First-principles data

DFT (PBEsol) predicts that iron hafnium fluoride (FeHfF6) (space group R-3) has a net spin moment of 0.50 Bohr magnetons per atom.